DFT results

Q: What does r2SCAN give for interstitial H (charge 0; as H on metal; nearest metals Ga at 2.1 Å, Ga at 2.2 Å, Ga at 2.9 Å, Ga at 2.9 Å and In at 3.1 Å) in amorphous In-Ga oxide (In:Ga = 1:5) (remark: not checked against measurements; a learned potential made the glass; the structure isn't a minimum in HSE06; this form is never the stable one in HSE06)?
A: The standard deviation of the whole ESR pattern from In, Ga and H hyperfine splittings is 21.2 mT, the standard deviation of the whole ESR pattern from In, Ga and H hyperfine splittings (without the nucleus that adds most) is 7.2 mT and the participation ratio of the spin (as a share of a cell of about 180 atoms) is 0.020.

Q: What does HSE06 on r2SCAN geometries give for an O vacancy (charge +1; the missing O was bonded to 1 In and 2 Ga; nearest metals Ga at 1.8 Å, In at 2.0 Å, Ga at 2.2 Å, Zn at 3.4 Å and In at 3.6 Å) in amorphous In-Ga-Zn oxide (In:Ga:Zn = 2:1:1) (remark: not checked against measurements; a learned potential made the glass; this form is never the stable one in HSE06)?
A: The standard deviation of the whole ESR pattern from In, Ga and H hyperfine splittings is 112.8 mT, the standard deviation of the whole ESR pattern from In, Ga and H hyperfine splittings (without the nucleus that adds most) is 71.9 mT and the participation ratio of the spin (as a share of a cell of about 170 atoms) is 0.039.

Task: estimate the LAK on r2SCAN geometries result for an O vacancy (charge +1; the missing O was bonded to 2 In and 2 Zn; nearest metals In at 1.9 Å, In at 2.3 Å, Zn at 2.3 Å, Zn at 2.4 Å and Zn at 3.4 Å) in In-Ga-Zn oxide (amorphous, 1:3:2 metal atomic ratio) (remark: not checked against measurements; a learned potential made the glass; this form is never the stable one in HSE06).
Answer: standard deviation of the whole ESR pattern from In, Ga and H hyperfine splittings 378.6 mT, standard deviation of the whole ESR pattern from In, Ga and H hyperfine splittings (without the nucleus that adds most) 44.4 mT and participation ratio of the spin (as a share of a cell of about 170 atoms) 0.049

Task: estimate the HSE06 on r2SCAN geometries result for interstitial H (charge 0; as H on metal; nearest metals Zn at 1.8 Å, Zn at 1.8 Å, Zn at 2.0 Å, Zn at 2.6 Å and Ga at 2.8 Å) in Ga-Zn-O in the amorphous phase (Ga:Zn at. ratio 1:2) (remark: not checked against measurements; a learned potential made the glass; the structure isn't a minimum in HSE06; this form is never the stable one in HSE06).
Answer: standard deviation of the whole ESR pattern from In, Ga and H hyperfine splittings 12.7 mT, standard deviation of the whole ESR pattern from In, Ga and H hyperfine splittings (without the nucleus that adds most) 0.9 mT and participation ratio of the spin (as a share of a cell of about 160 atoms) 0.054

Task: estimate the LAK on r2SCAN geometries result for an O vacancy holding one H (charge 0; as H on metal; the missing O was bonded to 1 In and 3 Zn; nearest metals In at 1.6 Å, Zn at 2.2 Å, Zn at 2.3 Å, Zn at 3.0 Å and In at 3.2 Å) in amorphous form of InGaZnO4 (remark: not checked against measurements; a learned potential made the glass; it may ionize in a larger cell; this form is never the stable one in HSE06).
Answer: standard deviation of the whole ESR pattern from In, Ga and H hyperfine splittings 436.8 mT, standard deviation of the whole ESR pattern from In, Ga and H hyperfine splittings (without the nucleus that adds most) 20.8 mT and participation ratio of the spin (as a share of a cell of about 170 atoms) 0.046

Q: What does HSE06 on r2SCAN geometries give for interstitial H (charge 0; as H on metal; nearest metals Zn at 1.8 Å, Ga at 2.8 Å, Zn at 2.9 Å, Zn at 3.0 Å and Zn at 3.2 Å) in In-Ga-Zn oxide (amorphous, 1:3:6 metal atomic ratio) (remark: not checked against measurements; a learned potential made the glass; the structure isn't a minimum in HSE06; this form is never the stable one in HSE06)?
A: The standard deviation of the whole ESR pattern from In, Ga and H hyperfine splittings is 21.5 mT, the standard deviation of the whole ESR pattern from In, Ga and H hyperfine splittings (without the nucleus that adds most) is 1.0 mT and the participation ratio of the spin (as a share of a cell of about 150 atoms) is 0.024.

Q: What does LAK on r2SCAN geometries give for an O vacancy (charge +1; the missing O was bonded to 1 Ga and 2 Zn; nearest metals Zn at 1.7 Å, Ga at 1.9 Å, Zn at 2.1 Å, Ga at 3.1 Å and Ga at 3.4 Å) in amorphous Ga-Zn oxide (Ga:Zn = 1:1) (remark: not checked against measurements; a learned potential made the glass; this form is never the stable one in HSE06)?
A: The standard deviation of the whole ESR pattern from In, Ga and H hyperfine splittings is 43.4 mT, the standard deviation of the whole ESR pattern from In, Ga and H hyperfine splittings (without the nucleus that adds most) is 2.6 mT and the participation ratio of the spin (as a share of a cell of about 160 atoms) is 0.049.

Task: estimate the LAK on r2SCAN geometries result for interstitial H (charge 0; as H on metal; nearest metals Zn at 1.8 Å, Zn at 1.8 Å, Ga at 3.1 Å, In at 3.1 Å and Zn at 3.2 Å) in In-Ga-Zn oxide (amorphous, 1:1:4 metal atomic ratio) (remark: not checked against measurements; a learned potential made the glass; the structure isn't a minimum in HSE06; this form is never the stable one in HSE06).
Answer: standard deviation of the whole ESR pattern from In, Ga and H hyperfine splittings 13.8 mT, standard deviation of the whole ESR pattern from In, Ga and H hyperfine splittings (without the nucleus that adds most) 6.7 mT and participation ratio of the spin (as a share of a cell of about 160 atoms) 0.046